r2SCAN+rVV10 predicts that Na3InPa2Te6 [C2/m] has an effective mass of electrons at an angle of 4° to the normal of the ab plane of 5.5 m_0, a m_e*[010] of 6.2 m_0 and an electron effective mass at 4° from the a axis of 33 m_0.

r2SCAN+rVV10 gives tetragonal NaCd2GaTe4 [I-42m] an electron effective mass in the ab plane of 0.14 m_0 and an effective mass of electrons along the crystallographic c axis of 0.15 m_0.

r2SCAN+U predicts that rhombohedral NiMn3O8 [R-3m] has an electron effective mass in the ab plane of 2.0 m_0 and an effective mass of electrons along the crystallographic c axis of 0.94 m_0.

r2SCAN+rVV10 predicts that trigonal Ba2OClF [P3m1] has an electron effective mass in the ab plane of 0.44 m_0 and an effective mass of electrons along the crystallographic c axis of 0.50 m_0.

r2SCAN+U gives orthorhombic CrSO4 [Cmcm] an electron effective mass along a of 1.1 m_0, a m_e*[010] of 1.3 m_0 and an effective mass of electrons along the crystallographic c axis of 1.4 m_0.

r2SCAN+rVV10 predicts that triclinic CsAg2SnCl8 [P-1] has a m_e*[010] of 0.37 m_0 and a conduction-band effective mass at 3° from [10−1] of 2.4 m_0.

r2SCAN+U predicts that monoclinic Ba8Mn8O21 [Pm] has an electron effective mass along a of 6.1 m_0 and a m_e*[010] of 30 m_0.

r2SCAN+rVV10 predicts that trigonal Rb3LiMg2Cl8 [P-3m1] has an electron effective mass in the ab plane of 0.45 m_0 and an effective mass of electrons along the crystallographic c axis of 0.44 m_0.

r2SCAN+rVV10 predicts that triclinic C16H16N4O3 [P-1] has an electron effective mass at 2° from the a axis of 17 m_0.

r2SCAN+rVV10 gives triclinic C6H6Cl2CuN4 [P-1] an electron m* at 5° relative to the c axis of 6.1 m_0 and an electron effective mass m* along a direction tilted 13° from the reciprocal axis b* of 33 m_0.

r²SCAN gives Cu2HgS [I-42d] an electron effective mass in the ab plane of 0.39 m_0 and an effective mass of electrons along the crystallographic c axis of 0.25 m_0.

r²SCAN gives monoclinic MgZn2Se3 [Cc] an effective mass of electrons at an angle of 13° to the normal of the ab plane of 0.16 m_0, an electron effective mass at 13° from the a axis of 0.17 m_0 and a m_e*[010] of 0.17 m_0.

r2SCAN+U gives BaMnO2Br [Cmcm] an effective mass of electrons along the crystallographic c axis of 1.0 m_0 and an electron effective mass along a of 6.3 m_0.

r²SCAN predicts that tetragonal Na3Sr2F7 [I4/mmm] has an electron effective mass in the ab plane of 0.65 m_0 and an effective mass of electrons along the crystallographic c axis of 1.1 m_0.

r²SCAN predicts that suolunite (Ca2Si2O5(OH)2·H2O) has an electron effective mass along a of 0.47 m_0, a m_e*[010] of 0.48 m_0 and an effective mass of electrons along the crystallographic c axis of 0.48 m_0.

r²SCAN predicts that tetragonal Cs4Pb3F10 [I4/mmm] has an electron effective mass in the ab plane of 0.47 m_0 and an effective mass of electrons along the crystallographic c axis of 2.2 m_0.

r²SCAN gives rhombohedral Gd3AmZr4O14 [R-3m] an electron effective mass in the ab plane of 9.0 m_0 and an effective mass of electrons along the crystallographic c axis of 42 m_0.

r²SCAN gives orthorhombic Ba3H5Br [Cmcm] an effective mass of electrons along the crystallographic c axis of 0.57 m_0, an electron effective mass along a of 0.62 m_0 and a m_e*[010] of 0.71 m_0.

r²SCAN predicts that monoclinic Ba2CaWO6 [C2/m] has a m_e*[010] of 0.81 m_0, an electron m* at 4° relative to the c axis of 0.83 m_0 and an electron eff. mass (4° off the (100) normal) of 1.1 m_0.

r²SCAN gives rhombohedral CaHg2TeO6 [R-3] an electron effective mass in the ab plane of 0.30 m_0 and an effective mass of electrons along the crystallographic c axis of 0.40 m_0.

r2SCAN+rVV10 gives monoclinic C9H8Br2O [P2_1/c] a m_e*[010] of 3.1 m_0, an electron m* at 3° relative to the c axis of 5.0 m_0 and an electron eff. mass (3° off the (100) normal) of 45 m_0.

r²SCAN predicts that rhombohedral AgCuF6 [R-3] has an electron effective mass in the ab plane of 4.0 m_0 and an effective mass of electrons along the crystallographic c axis of 1.6 m_0.

r²SCAN predicts that La2Al2GeS8 [Cmc21] has an effective mass of electrons along the crystallographic c axis of 0.64 m_0, an electron effective mass along a of 1.2 m_0 and a m_e*[010] of 3.3 m_0.

r2SCAN+rVV10 predicts that rhombohedral Ba4N2BrCl [R-3m] has an electron effective mass in the ab plane of 0.54 m_0 and an effective mass of electrons along the crystallographic c axis of 0.65 m_0.